At the HSE06-D3(BJ)//r2SCAN+rVV10 level, the etch step (*Si)(*SiH)SiH2 → the surface without it + SiH2(g) (SiH2 leaving; once the site has reacted with 1 H2) on (110)-oriented silicon in which every top surface atom carries one H atom (1.25 nm² supercell) (remark: its k-points omit Γ, so the gap may be too wide) shows a calculated gap of the thin slab with its surface states (before the step) of 2.51 eV, a highest occupied level of the slab (before the step, relative to vacuum) of -5.56 eV, a lowest unoccupied level of the slab (before the step, relative to vacuum) of -3.05 eV, a calculated gap of the thin slab with its surface states (after the step, with any gaseous product gone) of 2.29 eV, a highest occupied level of the slab (after the step, with any gaseous product gone, relative to vacuum) of -5.56 eV and a lowest unoccupied level of the slab (after the step, with any gaseous product gone, relative to vacuum) of -3.27 eV.
According to DFT (r2SCAN), an O atom (neighbours Ga at 1.82 Å (which has 4 O), In at 2.11 Å (6 O), In at 2.30 Å (5 O); 3.31 Å from the defect) at an O vacancy holding one H (charge +1; as H on metal; the missing O was bonded to 4 In; nearest metals In at 2.0 Å, In at 2.0 Å, In at 2.3 Å, In at 3.6 Å and In at 3.6 Å) in non-crystalline In–Ga–Zn oxide with [In]:[Ga]:[Zn] = 5:1:3 (remark: such values missed their lab check; a learned potential made the glass) has a quadrupole coupling C_Q of ¹⁷O of 5.65 MHz and a field-gradient asymmetry η of 0.62.
According to HISS, substitutional Al on the Sn site (Al_Sn) in cassiterite (tin(IV) oxide) (total spin moment of 1 μB in the 0 charge state and 0 μB in the -1 charge state) (remark: such values missed their lab check) has an emission width at 0 K (electron capture at charge 0) of 0.57 eV.
According to DFT (r2SCAN), C at the Σ5 (310)[001] symmetric tilt grain boundary in bcc W (interstitial, 1.26 solute atoms per nm²) has a shortest C-W distance of 2.25 Å, a Bader charge of the C solute of -1.60 e and an expansion normal to the boundary, relative to the clean one of 0.03 Å.
According to ωB97M-V//ωB97X-D3(BJ), the gas-phase abstraction PtF6 + SiCl3 → PtF5 + SiCl3F (remark: this method missed its lab check on transition metals' reaction enthalpies; strong spin-orbit coupling is left out) has a reaction enthalpy at 298 K of -477.9 kJ/mol, a Gibbs energy of reaction at 100 °C and 1 bar of -482.7 kJ/mol, a Gibbs energy of reaction at 200 °C and 1 bar of -483.8 kJ/mol, a Gibbs energy of reaction at 300 °C and 1 bar of -484.8 kJ/mol and a Gibbs energy of reaction at 400 °C and 1 bar of -485.7 kJ/mol.
According to ωB97M-V/SMD//B3LYP-D4, cleavage of the Si-Si linkage in the Si cluster model SiH3-SiH3 by H2O in aqueous solution (4 additional explicit water molecules, pure water, associative mechanism) (remark: this method missed its lab check) has an electronic energy of the product complex relative to the separated reactants of -90.6 kJ/mol.
At the RPBE on rescaled r2SCAN geometries level, an unsupported (11-20) film with a thickness of 0.4 nm, made of Al3Ni2 (P-3m1) (2-monolayer film, J ∥ [0001], 300 K) (remark: not checked against measurements) shows a ballistic conductance per width (Fermi level shifted by -0.2 eV) of 5.95 G₀/nm, a ballistic conductance per width (Fermi level shifted by -0.1 eV) of 6.00 G₀/nm, a ballistic conductance per width (Fermi level shifted by +0.1 eV) of 4.97 G₀/nm and a ballistic conductance per width (Fermi level shifted by +0.2 eV) of 4.68 G₀/nm.
According to r2SCAN ΔSCF, a Zn atom (with a share of the trapped electrons; neighbours O at 1.97, 2.02 and 2.22 Å; nearest metal Ga at 2.44 Å; 2.02 Å from the defect) at an O vacancy with one H 2.4 Å away (charge -1; as H on metal; the missing O was bonded to 3 Ga; the metals nearest to the vacant site are Ga at 1.4 Å, Zn at 2.0 Å, Ga at 2.3 Å, Zn at 3.0 Å and Ga at 3.2 Å) in non-crystalline In–Ga–Zn oxide with [In]:[Ga]:[Zn] = 1:2:1 (remark: not checked against measurements; a learned potential made the glass; metals trap two of the electrons, and in HSE06 such forms are almost never as stable as charge +1; without the cell's charged background, about 0.2 eV higher per unit of positive charge) has a core-level Zn 2p binding-energy shift (relative to its element's mean in the defect-free film) of 0.10 eV.